First-principles data

Crystal  Symmetry  experimental value  Functional  Remark  Result
Sr2Co2O5  P1  -  r2SCAN+U  -  onset of opposite-spin states below the top of the valence band 0.14 eV; energy separation between the spin-up and spin-down conduction band minima 0.55 eV
trigonal LiTl2IrCl6  P-3m1  -  r2SCAN+rVV10 shifted to the HSE06 gap  -  long-wavelength refractive index 2.04; high-frequency dielectric constant 4.15; n at 589 nm 2.09; birefringence Δn at long wavelengths 0.030; birefringence at 589 nm 0.034; V_d 25
orthorhombic YAuIn2  Cmcm  -  DFT-r2SCAN  -  ratio of absorption cross-section to particle volume for a small sphere suspended in water at wavelengths of 400 to 700 nm 13 μm²/μm³; ratio of absorption cross-section to particle volume for a small sphere suspended in water at wavelengths of 700 to 1350 nm 3.9 μm²/μm³
tetragonal Y2ScRh4Ge3  P-4m2  -  DFT-r2SCAN  -  unscreened intraband plasma energy 3.41 eV; minimum principal-axis bare plasma energy ħω_p,min 3.03 eV; position of the lowest plasmon resonance 15.04 eV; absorptance averaged over the solar spectrum in the opaque limit 47 %; light transmittance τ_v of a 10 nm layer 26 %; spectral width of the indefinite-permittivity range 0.00 eV
monoclinic C7H13Cl3HgN2  Cc  -  r2SCAN+rVV10  -  shear modulus 4.5 GPa; E 12.0 GPa; Poisson's ratio 0.32; crystal density 2.37 g/cm³; bulk modulus B 10.7 GPa; universal elastic anisotropy index 0.60
hexagonal CaHgPb  P6_3/mmc  -  DFT-r2SCAN  -  mean Ca Bader volume 16.2 Å3; mean Hg Bader volume 32.3 Å3; mean Pb Bader volume 36.9 Å3
orthorhombic TiCu3Ga  Cmcm  -  DFT-r2SCAN  -  optical dielectric constant (real part, 633 nm) 2.5; imaginary part of the dielectric constant at a wavelength of 633 nm 16
BaCaAs2O7  P-1  -  DFT-r2SCAN  -  elastic stiffness C11 121 GPa; elastic stiffness C12 34.4 GPa; elastic stiffness C13 40.3 GPa; elastic stiffness C22 121 GPa; elastic stiffness C23 35.0 GPa; elastic stiffness C33 92.9 GPa
trigonal NbVSnC  P-3m1  -  DFT-r2SCAN  -  absolute value of the nuclear quadrupole coupling constant of vanadium 2.30 MHz; highest V NQR frequency 0.493 MHz; EFG V_zz (Sn) -27.0 ×10²¹ V/m²; η_Q(Sn) 0.00
trigonal Bi2O3  P-3m1  Bi2O3 (α, monoclinic, P21/c): band gap = 2.8 eV; Bi2O3 (β, tetragonal, P-421c): band gap = 2.58 eV  DFT-HSE06  -  calculated minimum vertical gap between the valence and conduction bands 2.43 eV; calculated E_gap with SO coupling 1.64 eV; calculated lowest direct bandgap including spin-orbit interaction 2.11 eV
Ni2Cu  I4/mmm  -  DFT-r2SCAN  -  interband ε_2 at 3 eV 11; interband ε_2 at 5 eV 4.0
monoclinic Pb(BF4)Br  C2/m  -  r2SCAN+rVV10  -  m_e* along b 0.71 mₑ; m_e* at 20° from c 1.2 mₑ; electron effective mass along [101] 1.4 mₑ
tetragonal Mg10AuBi4  I4/m  -  r2SCAN+rVV10  metallic, and in good metals electrons carry most of the heat  bulk modulus divided by modulus of rigidity 6.04; speed of longitudinal sound waves 3.05 km s⁻¹; sound velocity v_T (shear mode) 1.12 km s⁻¹; v_m 1.27 km s⁻¹; Debye temperature θ_D 127 K; amorphous limit of the lattice thermal conductivity 0.33 W/(m K)
rhombohedral Sr2Pd6AlP  R-3m  -  DFT-r2SCAN  -  optical reflectivity R at 450 nm 49 %; optical reflectivity R at 550 nm 49 %; optical reflectivity R at 633 nm 50 %; optical reflectivity R at 650 nm 50 %
monoclinic Yb2RhIrO6  C2/m  -  DFT-r2SCAN  -  average Yb Bader charge 2.03 e; average Rh Bader charge 1.30 e; average Ir Bader charge 1.50 e; average O Bader charge -1.14 e
tetragonal AgGeTeSe  P4mm  -  r2SCAN+rVV10  -  formation energy from the elements -0.1 eV atom⁻¹